DFT results

Task: estimate the DFT-PBEsol result for a two-dimensional structure of Ge2TeSSe2 (remark: doubtful: it includes the strain energy of another functional's geometry).
Answer: mixing energy relative to isostructural GeSSe and GeTeSe sheets 12.45 meV atom⁻¹